Calculated properties

With PBEsol, we obtain for a sheet of TiSnTaSe6 (remark: doubtful) a work function Φ of 5.39 eV.
With PBEsol, we obtain for hexagonal AuLi2P [P63/mmc, No. 194] (biaxially strained by +1.2% in the (0001) plane) a softest optical mode frequency at q = 0 (negative if unstable) of 30.56 cm^-1.
With PBEsol, we obtain for tetragonal hafnium titanate (HfTiO4) [I-4m2, No. 119] (biaxially strained by +1% in the (001) plane) a lattice parameter a of 3.917 angstrom, a lattice parameter c of 9.894 angstrom, a crystal density of 6.353 g/cc, a mean nearest-neighbour (NN) spacing of 1.981 angstrom, a distance from oxygen to the closest atom in its first coordination shell of 1.961 angstrom and a maximum distance from O to its first-shell neighbors of 2.121 angstrom. When unstrained HfTiO4 (Pbcn) is measured, the density is 7.21 g/cm³.
With r2SCAN+rVV10, we obtain for monoclinic NiCoSi2 [P21, No. 4] (+2% strain applied along the [001] axis) a calculated band gap of 0.00 eV.
Calculations on rhombohedral AlGaIn2O6 [R3, No. 146] with SevenNet-l3i5 (machine-learned potential) yield a stiffness matrix element C44 of 70.20 GPa, a polycrystalline Poisson's ratio ν (Hill average) of 0.313, an aggregate compressional wave velocity V_P of 6.731 km s⁻¹, a speed of sound (shear waves, polycrystal) of 3.514 km s⁻¹ and an elastic Debye temperature θ_D of 522.9 K.
Calculations on monoclinic ZrSi2N4 [Pm, No. 6] with MACE-MPA-0 (machine-learned potential) yield a volume of 12.5 Å^3/atom.
Calculations on orthorhombic Sn2Nb [Fddd, No. 70] with MACE-MPA-0 (machine-learned potential) yield a ΔE_f of -0.15 eV per atom.
With rev-vdW-DF2, we obtain for rhombohedral FeBrI [R3m, No. 160] a net magnetization of 0.00 μ_B/atom.
Calculations on hexagonal ZrSiC2 [P63mc, No. 186] with PBE yield a calculated band gap of 0.70 eV.
Calculations on rhombohedral GaInO3 [R3c, No. 161] (biaxially strained by +0.8% in the (11-20) plane) with r2SCAN yield a calculated band gap of 2.31 eV. As measured, unstrained GaInO3 (β-Ga2O3 type, C2/m) has a band gap of 3.3 eV (approximate).
Calculations on rhombohedral zinc tin nitride (ZnSnN2) [R3m, No. 160] (lattice fixed to that of ZnGeN2) with PBEsol yield a mean nearest-neighbour (NN) spacing of 1.929 angstrom and an average Sn-site bond length (4 nearest neighbors) of 2.001 angstrom.
Calculations on LiTaO3 [R-3c] (at 16 GPa) with PBE yield an orientationally averaged effective hole mass (harmonic average) of 0.696 mₑ.
With PET-OMat-S+D3(BJ) (machine-learned potential), we obtain for Al8Te2Se3S3 [Cm] a volume of 24.8 Å^3/atom.
Calculations on Al2MnAg [P4/mmm] with LDA (remark: doubtful: it includes the strain energy of another functional's geometry) yield a ΔE_f of -0.13 eV per atom.
Calculations on trigonal InBSb2 [P3m1, No. 156] with PET-OMat-S (machine-learned potential) yield a B_0 of 48 GPa.
Calculations on tetragonal GeSi4C5 [I-4m2, No. 119] (biaxially strained by +2.4% in the (001) plane) with LDA yield a m_e* of 0.34 mₑ.
Calculations on cubic Co2Nb [Fd-3m, No. 227] (lattice fixed to that of MoCo2) with SevenNet-0 (machine-learned potential) (remark: without LO-TO splitting) yield an ω_max(Γ) of 347 cm^-1.
With optB86b-vdW, we obtain for HfZrSe4 [C2/m] (remark: doubtful: it includes the strain energy of another functional's geometry) a ΔE_f of -1.36 eV per atom.
Calculations on monoclinic Ni3Co4TiSi4 [Pm, No. 6] with PBEsol yield a volume of 10.9 Å^3/atom.
With HSE06, we obtain for ZrSSe [Cm] a calculated E_g^dir of 1.414 eV.
Calculations on monoclinic SnSiO4 [C2, No. 5] (+3% strain applied along the [001] axis) with PBEsol yield a lattice parameter a of 5.275 angstrom, a unit-cell edge length b of 9.194 angstrom, a lattice parameter c of 9.173 angstrom, a crystal density of 3.148 g/cc, a mean nearest-neighbour (NN) spacing of 1.702 angstrom and a distance from tin to the closest atom in its first coordination shell of 1.921 angstrom.
With r2SCAN, we obtain for hexagonal antiperovskite Ba3NaN (+4.5% shear deformation between [0001] and [1-100]) a density of states within about 0.2 eV of the Fermi energy of 0.680 states/eV per atom, a strain energy of 0.320 meV per atom and a shear stress τ of 0.058 GPa.
With PBEsol, we obtain for trigonal AgLaOTe [P3m1, No. 156] (remark: without LO-TO splitting) an ω_max(Γ) of 336 cm^-1.
With SCAN, we obtain for tetragonal TlZnScC2 [P-4m2, No. 115] (remark: doubtful) a density of states within about 0.2 eV of the Fermi energy of 0.200 states/eV per atom.
Calculations on CuSnO3 [R32] with PBEsol (remark: doubtful: the cell is unstable against strain in DFT) yield a stiffness matrix element C11 of 232.1 GPa, a stiffness matrix element C12 of 183.4 GPa, a stiffness matrix element C13 of 123.4 GPa, a stiffness matrix element C33 of 238.5 GPa and a stiffness matrix element C44 of 3.38 GPa.
With r2SCAN, we obtain for a 2D form of PtHfS2Se2 (ε_biax = +3.2% in plane) (remark: doubtful) an IP of 6.29 eV.
Calculations on simple cubic antimony with LDA yield a density of states within about 0.4 eV of the Fermi energy of 0.492 states/eV per atom.
With LDA, we obtain for rhombohedral potassium niobium oxide (+1% strain applied along the [0001] axis) a calculated band gap of 2.38 eV.
Calculations on trigonal AlGaInN3 [P3m1, No. 156] ((11-20) in-plane biaxial strain of +1.5%, no out-of-plane cell relaxation) with PBE yield a mean nearest-neighbour (NN) spacing of 2.157 angstrom, a distance from indium to the closest atom in its first coordination shell of 2.315 angstrom and a maximum distance from In to its first-shell neighbors of 2.329 angstrom.
With PBEsol, we obtain for monoclinic Al8O8TeSe3 [C2/m, No. 12] (at a pressure of 5 GPa) a lattice parameter a of 9.992 angstrom, a unit-cell edge length b of 9.994 angstrom, a lattice parameter c of 6.433 angstrom, a crystal density of 3.982 g/cc, a mean nearest-neighbour (NN) spacing of 1.968 angstrom and a distance from oxygen to the closest atom in its first coordination shell of 1.889 angstrom.
With MACE-MPA-0 (machine-learned potential), we obtain for tetragonal Ba2SrPBi [P4/mmm, No. 123] a stiffness matrix element C44 of 10.14 GPa, a polycrystalline Poisson's ratio ν (Hill average) of 0.305, an aggregate compressional wave velocity V_P of 3.104 km s⁻¹, a speed of sound (shear waves, polycrystal) of 1.643 km s⁻¹ and an elastic Debye temperature θ_D of 159.4 K.
Calculations on tetragonal Sn2CaBaO6 [P4/mmm, No. 123] with r2SCAN (remark: doubtful: it includes the strain energy of another functional's geometry) yield a ΔE_f of -2.41 eV per atom.